Computed values

Q: What does HSE06 on r2SCAN geometries give for an O atom (bonded to 3 Ga at 1.83 to 1.94 Å) in amorphous oxide with a metal composition of In:Ga:Zn = 1:4:1 (no defects, quench #8) (remark: such values missed their lab check; a learned potential made the glass)?
A: The C_Q (e²qQ/h) of ¹⁷O is 6.04 MHz.

Q: What does optB88-vdW//rev-vdW-DF2 give for SiBr₂N(CH₃)₂* dissociation into N(CH₃)₂* + SiBr₂* on the silicon-terminated (210) surface of HfSi (b < c < a setting) (remark: the same calculation in rev-vdW-DF2 missed its lab check; a bond is so stretched that an adsorbate may be little more than its pieces; the barrier may be far too high, as the path may not begin at the reactant's lowest pose)?
A: The transition-state energy relative to the adsorbed reactant is 1.27 eV.

Q: What does RPBE//rev-vdW-DF2 give for atomic B adsorbed on Rh(111) precovered with 23.5 B per nm² (1.57 nm² cell) (remark: the same calculation in rev-vdW-DF2 missed its lab check on clean surfaces; the surface itself rearranges; the layer has a lower arrangement that the search missed; the search may have missed a lower arrangement of the layer)?
A: The formation energy relative to BH₃(g) and H₂(g) is -1.30 eV.

Task: estimate the PBE0-D3(BJ)/SMD//B3LYP-D4 result for the aqueous Cd(OH)(H₂O)₂-SeH + HCl reaction (Cd–Se cleavage, CdSe cluster model) (microsolvated by 3 additional H2O, c(preassociated etchant) = 1 mol/L, entering ligand first adds to the metal center) (remark: this method missed its lab check; the change with temperature is unreliable; the metal has fewer neighbors than in many solids, so may react far more easily than its film; the metal may hold too few waters; ωB97M-V's barriers on metals are below measured ones).
Answer: per-bond log10 TST rate (rate in s⁻¹) for 1 M preassociated etchant at T = 80 °C 4.2

Task: estimate the HSE06 result for a pair made of O-site C and Hf-site La (C_O–La_Hf) in monoclinic hafnium oxide (charge-state-specific ground-state geometry) (remark: the supercell may bias an open shell's anisotropy; not checked against measurements).
Answer: gradient of formation energy against tensile biaxial strain, (001) plane, charge -2, p-type limit (EF at VBM) -423 meV/% and strain sensitivity of the charged-state formation energy at the VBM, q = -2, uniaxial tensile stress along [100], signed per unit tensile strain -184 meV/%

Q: What does PBE0-D3(BJ)/SMD//B3LYP-D4 give for the aqueous Cd(OH)(H₂O)₂-SH + HF reaction (Cd–S cleavage, CdS cluster model) (1 M etchant, 3 more waters treated explicitly, bond from the metal to the incoming group forms first) (remark: this method missed its lab check; includes the metal's uptake of water; the metal may hold too few waters)?
A: The reactant-complex free energy at 25 °C, referenced to the free reactants is -31.9 kJ/mol, the free energy of the Cd–F bond-forming transition state TS1 relative to the isolated reactants at 25 °C is -22.4 kJ/mol, the free energy at 25 °C of the intermediate with the bond unbroken and a new non-aqua ligand on the metal centre, relative to the isolated reactants is -41.0 kJ/mol, the relative free energy of TS2 at 25 °C (Cd-S cleavage, separated reactants taken as zero) is 27.4 kJ/mol and the relative free energy of the product complex (PC) at 25 °C, with the sum of the isolated reactants set to zero is 22.6 kJ/mol.

Task: estimate the harmonic transition-state theory on rev-vdW-DF2 result for the reaction HCOOH* → COOH* + H* on Ru(0001) precovered with 4.9 C2H5 per nm² (1.02 nm² cell) (remark: this method missed its lab check on clean surfaces' barriers; the layer has a lower arrangement that the search missed; the search may have missed a lower arrangement of the layer; the barrier may be far too high, as the top wasn't joined to the reactant; no saddle, as the path falls straight to the products).
Answer: base-10 logarithm of the forward reaction rate constant in s⁻¹ at 200 °C 10.4, base-10 logarithm of the forward reaction rate constant in s⁻¹ at 300 °C 10.8, base-10 logarithm of the forward reaction rate constant in s⁻¹ at 400 °C 11.1 and log10 of the reverse rate constant in s⁻¹ at 300 °C, per site at unit coverages 4.3

Task: estimate the DD-PBE0 on HSE06 geometries result for Mn on Ga's site next to interstitial H in wurtzite GaN (P63mc) (charge +1, spin 2, about Cs symmetry, nucleus: Ga with 4 N at 1.93 to 1.95 Å, 3.32 Å from the atom with the most spin, mean of 2 alike).
Answer: ⁶⁹Ga quadrupolar coupling constant CQ -5.60 MHz and Voronoi spin population of the atom 0.011 electrons